Compound & Symmetry & Theory & Result \\
\hline
Sn3SiO8 & Cmmm & BLYP & hole effective mass (harmonic mean over directions) 1.616 mₑ \\
TiMg$_2$GeO$_6$ & R3, rhombohedral & DFT-PBE & hole effective mass (harmonic mean over directions) 1.652 mₑ; Hill-averaged shear modulus G$_H$ 85.15 GPa; Young's modulus (Voigt–Reuss–Hill average) 217.9 GPa; C11 315.1 GPa; C12 133.6 GPa \\
PbCdSSe & R3m & WC & hole effective mass (harmonic mean over directions) 0.531 mₑ \\
Ge3Si3N8 & Imm2 & mBJ & hole effective mass (harmonic mean over directions) 0.858 mₑ \\